Calculated properties

ordered Ba0.75Sr0.25Te (Pm-3m, cubic) | HSE06@PBE | calculated band gap: 2.2 eV